Computed values

1. aqueous CH3C(O)OOH oxidation of Si-C in Si(OH)$_{2}$F-CH$_{3}$, a cluster model for low-k organosilicate glass, 3 addl. explicit H2O, 1 M etchant, alt. path (not lowest found), stepwise oxidation: ωB97M-V/SMD//B3LYP-D4 (remark: this method missed its lab check; probably too high, as this functional overestimates saddles with a long O-O bond) Gibbs free energy of activation ΔG‡ at 25 °C for the greatest climb from the reactants or any previously reached minimum 159.0 kJ mol⁻¹
2. the aqueous cleavage of the Si-N bond of Si(OSi(OH)3)(OH)2-NHSiH3 (a cluster model of nitride with silica on it) by HF with H3PO4, 3 further explicit waters, etchant at 1 mol/L, its parts already together, associative path: LC-ωPBE-D3(BJ)/SMD//B3LYP-D4 (remark: this method missed its lab check; ωB97M-V's Si-N barriers are far below those from measured etch rates) Gibbs free energy of activation ΔG‡ at 25 °C for the greatest climb from the reactants or any previously reached minimum 23.9 kJ mol⁻¹, log10(k$_{Eyring}$/s⁻¹) per bond at 25 °C with 1 mol/L pre-associated etchant 8.6
3. aqueous-phase oxidation by the ClO⁻ anion of the Si-Si bond in SiF$_{2}$-Si on a silicon (100) surface modeled by an edge of a ten-atom silicon cage with H termination, 3 addl. explicit H2O, 1 M etchant, alt. path (not lowest found), stepwise oxidation: ωB97M-V/C-PCM//B3LYP-D4 (remark: this method missed its lab check; rough, as a constrained structure stands in for a saddle; only the oxidant's O transfer was searched, and its Cl transfer may be much faster) Gibbs free energy of activation ΔG‡ at 25 °C for the greatest climb from the reactants or any previously reached minimum 41.2 kJ mol⁻¹
4. Si-Si bond cleavage in SiF$_{3}$-SiH(SiH$_{3}$)$_{2}$ (a cluster model of silicon) by HF in aqueous solution, 3 additional explicit H₂O, etchant at 1 mol L⁻¹, associative reaction path: ωB97M-V/SMD//B3LYP-D4 (remark: this method missed its lab check; B3LYP-D4 and ωB97M-V disagree, so the saddle may be misplaced; a lower path may exist) Gibbs free energy of activation ΔG‡ at 25 °C for the greatest climb from the reactants or any previously reached minimum 83.5 kJ mol⁻¹, log10 of the reaction rate per bond in 1/s from the Eyring equation at 25 °C with 1 M etchant -1.8, dilute-limit log k at 25 °C (k = second-order Eyring rate constant per bond in M⁻¹ s⁻¹) -1.8
5. the aqueous cleavage of the Si-Si bond of Si(SiH3)(OH)2-SiH3 (a cluster model of silicon) by water, 2 further explicit waters, in pure water, an alternative to the lowest path found, direct path with no adduct: PBE0-D3(BJ)/SMD//B3LYP-D4 (remark: this method missed its lab check) Gibbs free energy of activation ΔG‡ at 25 °C for the greatest climb from the reactants or any previously reached minimum 96.5 kJ mol⁻¹
6. oxidation by aqueous H$_{2}$SO$_{5}$ of the Si-Si bond at a (100)-like Si(OH)F-Si edge site of the H-terminated Si10 cage model of silicon, 3 extra explicit H2O, preassociated etchant at 1 mol/L, multistep oxidation: ωB97M-V/SMD//B3LYP-D4 (remark: this method missed its lab check; a lower path may exist) Gibbs free energy of activation ΔG‡ at 25 °C for the greatest climb from the reactants or any previously reached minimum 70.2 kJ mol⁻¹, log10(k$_{Eyring}$/s⁻¹) per bond at 25 °C with 1 mol/L pre-associated etchant 0.5
7. breaking of the Hf-O bond in a cluster model of HfO$_{2}$, HfF$_{3}$-OHf(OH)$_{3}$, on reaction with H$_{3}$PO$_{4}$ in the aqueous phase, 1 M etchant, 3 more waters treated explicitly, bond from the metal to the incoming group forms first: PBE0-D3(BJ)/SMD//B3LYP-D4 (remark: this method missed its lab check; the metal has fewer neighbors than in many solids, so may react far more easily than its film; the metal may hold too few waters; ωB97M-V's barriers on metals are below measured ones; forms with a further bridge, which can be much lower, were left out) Gibbs free energy of activation ΔG‡ at 25 °C for the greatest climb from the reactants or any previously reached minimum 44.1 kJ mol⁻¹, log10 of the reaction rate per bond in 1/s from the Eyring equation at 25 °C with 1 M etchant 5.1
8. Ge(GeH$_{3}$)$_{2}$(OH)-H + HO$_{2}$⁻ reaction (aqueous Ge–H oxidation, Ge cluster model), one-step oxidation pathway at c$_{etchant}$ = 1 M, model with 3 additional explicit H₂O: ωB97M-V/C-PCM//B3LYP-D4 (remark: this method missed its lab check; probably too high, as this functional overestimates saddles with a long O-O bond; ωB97M-V's barriers for Ge and SiGe are far above those from measured etch rates) Gibbs free energy of activation ΔG‡ at 25 °C for the greatest climb from the reactants or any previously reached minimum 109.0 kJ mol⁻¹, log10 of the reaction rate per bond in 1/s from the Eyring equation at 25 °C with 1 M etchant -6.3
9. NH$_{3}$-promoted Si–N hydrolysis of the silicon nitride model cluster Si(NH$_{2}$)$_{2}$F-N(SiH$_{3}$)$_{2}$ in water, 3 additional explicit H₂O, etchant at 1 mol L⁻¹, associative reaction path: PBE0-D3(BJ)/SMD//B3LYP-D4 (remark: this method missed its lab check; probably overstates the barrier, as another protonated group would leave first; ωB97M-V's Si-N barriers are far below those from measured etch rates) Gibbs free energy of activation ΔG‡ at 25 °C for the greatest climb from the reactants or any previously reached minimum 71.5 kJ mol⁻¹, log10 of the reaction rate per bond in 1/s from the Eyring equation at 25 °C with 1 M etchant 0.3
10. the aqueous cleavage of the Si-Si bond of Si(SiH3)3-SiH3 (a cluster model of silicon) by F⁻ with NH4⁺, 3 further explicit waters, etchant at 1 mol/L, its parts already together, direct path with no adduct: PBE0-D3(BJ)/SMD//B3LYP-D4 (remark: this method missed its lab check) Gibbs free energy of activation ΔG‡ at 25 °C for the greatest climb from the reactants or any previously reached minimum 143.9 kJ mol⁻¹, log10(k$_{Eyring}$/s⁻¹) per bond at 25 °C with 1 mol/L pre-associated etchant -12.4
11. Si–C scission (cluster: Si(OSiH$_{3}$)$_{2}$(OH)-CH$_{3}$, model for: low-k OSG, etchant: aq. NH$_{2}$O⁻), 3 extra explicit H2O, [etchant] = 1 M, second alternative to the lowest path found, associative: ωB97M-V/C-PCM//B3LYP-D4 (remark: this method missed its lab check) Gibbs free energy of activation ΔG‡ at 25 °C for the greatest climb from the reactants or any previously reached minimum 158.4 kJ mol⁻¹
12. NH$_{3}$-facilitated water attack on cluster-modeled SiGe (Si(OH)$_{3}$-GeH$_{3}$) with Si-Ge bond rupture in an aqueous medium, 3 added explicit waters, c(etchant) = 1 mol/L, associative path instead of the lowest path located: r2SCAN-D4/SMD//B3LYP-D4 (remark: this method missed its lab check; ωB97M-V's barriers for Ge and SiGe are far above those from measured etch rates) Gibbs free energy of activation ΔG‡ at 25 °C for the greatest climb from the reactants or any previously reached minimum 51.8 kJ mol⁻¹
13. OH⁻ attack on a GeH$_{2}$(SiH$_{3}$)-SiH$_{3}$ cluster representing SiGe with Ge–Si bond rupture in aqueous medium, 1 further explicit water, etchant at 1 mol/L, direct path with no adduct: PBE0-D3(BJ)/SMD//B3LYP-D4 (remark: this method missed its lab check; with so few waters the barrier may be far off; ωB97M-V's barriers for Ge and SiGe are far above those from measured etch rates) Gibbs free energy of activation ΔG‡ at 25 °C for the greatest climb from the reactants or any previously reached minimum 92.3 kJ mol⁻¹, log10 of the reaction rate per bond in 1/s from the Eyring equation at 25 °C with 1 M etchant -3.4
14. aqueous cleavage of the Si-O bond of Si(OH)3-OB(OH)3⁻ (a cluster model of borosilicate glass) by water (helped by NH3), 3 added explicit waters, c(etchant) = 1 mol/L, associative path instead of the lowest path located: LC-ωPBE-D3(BJ)/SMD//B3LYP-D4 (remark: this method missed its lab check) Gibbs free energy of activation ΔG‡ at 25 °C for the greatest climb from the reactants or any previously reached minimum 71.0 kJ mol⁻¹
15. Si–N bond cleavage by aqueous HF$_{2}$⁻ in the silicon nitride cluster model Si(OH)$_{3}$-NH$_{2}$, 2 additional explicit H₂O, etchant at 1 mol L⁻¹, associative reaction path: r2SCAN-D4/SMD//B3LYP-D4 (remark: this method missed its lab check; ωB97M-V's Si-N barriers are far below those from measured etch rates) Gibbs free energy of activation ΔG‡ at 25 °C for the greatest climb from the reactants or any previously reached minimum 30.5 kJ mol⁻¹, log10 of the reaction rate per bond in 1/s from the Eyring equation at 25 °C with 1 M etchant 7.5
16. breaking of the Si-O bond in a cluster model of SiO$_{2}$, Si(OH)$_{3}$-OSi(OH)$_{3}$, on reaction with H$_{3}$PO$_{4}$ in the aqueous phase, 4 added explicit waters, c(etchant) = 1 mol/L, associative path instead of the lowest path located: ωB97M-V/SMD//B3LYP-D4 (remark: this method missed its lab check) Gibbs free energy of activation ΔG‡ at 25 °C for the greatest climb from the reactants or any previously reached minimum 75.7 kJ mol⁻¹